a-InGaZnO₄ at a low density of 5.24 g/cm³, O atom (bonded to 2 In and 2 Zn at 1.97 to 2.23 Å), pristine, quenched model 4 | HSE06 on r2SCAN geometries (remark: such values missed their lab check; a learned potential made the glass) | quadrupole coupling C_Q of ¹⁷O -2.06 MHz
amorphous indium gallium zinc oxide with an atomic ratio of In:Ga:Zn = 3:1:2, O atom (bonded to 2 In and 1 Ga at 1.83 to 2.43 Å), pristine, quenched model 3 | r2SCAN meta-GGA (remark: such values missed their lab check; a learned potential made the glass) | quadrupole coupling C_Q of ¹⁷O 6.13 MHz | field-gradient asymmetry η 0.19
amorphous indium gallium zinc oxide with an atomic ratio of In:Ga:Zn = 1:3:2, O atom (bonded to 3 Ga and 1 Zn; 3.43 Å from the defect) at an O vacancy holding one H (charge +1; as H on metal; the missing O was bonded to 2 Ga and 1 Zn; nearest metals Ga at 1.7 Å, Zn at 1.9 Å, Ga at 2.1 Å, Ga at 2.9 Å and In at 3.5 Å) | LAK on r2SCAN geometries (remark: such values missed their lab check; a learned potential made the glass) | quadrupole coupling C_Q of ¹⁷O -1.52 MHz
a-In-Zn-O (cation ratio In:Zn = 1:5), O atom (bonded to 4 Zn; 2.59 Å from the defect) at interstitial H (charge -1; as H on metal; nearest metals Zn at 1.7 Å, Zn at 1.9 Å, Zn at 2.3 Å, Zn at 2.6 Å and Zn at 3.1 Å) | HSE06 on r2SCAN geometries (remark: such values missed their lab check; a learned potential made the glass; usually not the lowest form at this charge) | quadrupole coupling C_Q of ¹⁷O -1.44 MHz
amorphous form of Ga₂O₃, O atom (bonded to 3 Ga at 1.87 to 1.93 Å) (the lower in coupling of 2 such), pristine, quenched model 1 | HSE06 on r2SCAN geometries (remark: such values missed their lab check; a learned potential made the glass) | quadrupole coupling C_Q of ¹⁷O 6.05 MHz
amorphous In-Ga-Zn oxide (In:Ga:Zn = 5:1:3), O atom (bonded to 1 In and 2 Ga at 1.86 to 2.09 Å), defect-free, quenched sample 4 | r2SCAN meta-GGA (remark: such values missed their lab check; a learned potential made the glass) | quadrupole coupling C_Q of ¹⁷O 6.49 MHz | field-gradient asymmetry η 0.35
amorphous indium gallium zinc oxide with an atomic ratio of In:Ga:Zn = 2:1:3, O atom (bonded to 3 In and 1 Zn at 1.96 to 2.22 Å), pristine, quenched model 1 | LAK on r2SCAN geometries (remark: such values missed their lab check; a learned potential made the glass) | quadrupole coupling C_Q of ¹⁷O -2.11 MHz
amorphous In-Ga-Zn oxide (In:Ga:Zn = 4:1:1), O atom (bonded to 1 In, 1 Ga and 1 Zn at 1.89 to 2.09 Å), defect-free, quenched sample 1 | r2SCAN meta-GGA (remark: such values missed their lab check; a learned potential made the glass) | quadrupole coupling C_Q of ¹⁷O 4.54 MHz | field-gradient asymmetry η 0.74
amorphous indium gallium zinc oxide with an atomic ratio of In:Ga:Zn = 1:1:2, O atom (bonded to 1 In, 1 Ga and 1 Zn at 1.83 to 2.14 Å), pristine, quenched model 5 | r2SCAN with semicore states (remark: such values missed their lab check; a learned potential made the glass) | quadrupole coupling C_Q of ¹⁷O 5.44 MHz
a-In-Zn-O (cation ratio In:Zn = 1:3), O atom (bonded to 2 In and 3 Zn; 2.65 Å from the defect) at interstitial H (charge +1; as a hydroxyl; nearest metals Zn at 2.5 Å, In at 2.6 Å, Zn at 2.6 Å, Zn at 2.6 Å and Zn at 2.6 Å) | r2SCAN meta-GGA (remark: such values missed their lab check; a learned potential made the glass) | quadrupole coupling C_Q of ¹⁷O -2.01 MHz | field-gradient asymmetry η 0.82
amorphous In-Zn oxide (In:Zn = 1:1), O atom (bonded to 2 In and 2 Zn; 3.08 Å from the defect) at interstitial H (charge -1; as a hydroxyl; nearest metals In at 2.6 Å, In at 2.6 Å, Zn at 2.7 Å, In at 2.7 Å and In at 2.9 Å) | LAK on r2SCAN geometries (remark: such values missed their lab check; a learned potential made the glass; it may ionize in a larger cell; metals trap two of the electrons, and in HSE06 such forms are almost never as stable as charge +1) | quadrupole coupling C_Q of ¹⁷O 3.91 MHz
amorphous In-Ga-Zn oxide (In:Ga:Zn = 3:1:1), O atom (bonded to 2 In and 2 Ga; 3.28 Å from the defect) at interstitial H (charge -1; as H on metal; nearest metals Ga at 1.6 Å, Ga at 2.1 Å, Ga at 3.1 Å, In at 3.2 Å and In at 3.2 Å) | LAK on r2SCAN geometries (remark: such values missed their lab check; a learned potential made the glass; usually not the lowest form at this charge) | quadrupole coupling C_Q of ¹⁷O -2.09 MHz
amorphous indium gallium zinc oxide with an atomic ratio of In:Ga:Zn = 4:2:3, O atom (bonded to 1 In and 2 Ga; 3.71 Å from the defect) at interstitial H (charge -1; as a hydroxyl; nearest metals Zn at 2.3 Å, Ga at 2.5 Å, Zn at 2.6 Å, In at 2.8 Å and Zn at 2.9 Å) | LAK on r2SCAN geometries (remark: such values missed their lab check; a learned potential made the glass; it may ionize in a larger cell; metals trap two of the electrons, and in HSE06 such forms are almost never as stable as charge +1; includes a lasting rearrangement of the glass) | quadrupole coupling C_Q of ¹⁷O 4.30 MHz
amorphous In-Ga-Zn oxide (In:Ga:Zn = 2:1:1), O atom (bonded to 3 In at 2.08 to 2.25 Å), defect-free, quenched sample 6 | r2SCAN meta-GGA (remark: such values missed their lab check; a learned potential made the glass) | quadrupole coupling C_Q of ¹⁷O 3.60 MHz | field-gradient asymmetry η 0.80
amorphous Ga-Zn oxide (Ga:Zn = 1:5), O atom (bonded to 1 Ga and 2 Zn; to 1 Ga and 3 Zn without the defect; 3.63 Å from the defect) at interstitial H (charge +1; as a hydroxyl; nearest metals Zn at 2.3 Å, Zn at 2.4 Å, Zn at 2.5 Å, Zn at 2.7 Å and Zn at 2.7 Å) | LAK on r2SCAN geometries (remark: such values missed their lab check; a learned potential made the glass; includes a lasting rearrangement of the glass) | quadrupole coupling C_Q of ¹⁷O 3.77 MHz
a-In-Ga-O (cation ratio In:Ga = 3:1), O atom (bonded to 3 In and 1 Ga at 1.88 to 2.25 Å), pristine, quenched model 3 | HSE06 on r2SCAN geometries (remark: such values missed their lab check; a learned potential made the glass) | quadrupole coupling C_Q of ¹⁷O 1.41 MHz